DFT results

triclinic Ag2Zn2In2Se3S3 [P1, #1] | DFT (LDA) (remark: doubtful: it includes the strain energy of another functional's geometry) | AgZnInS3–AgZnInSe3 mixing energy (Cm endmembers as reference): 4.352 meV per atom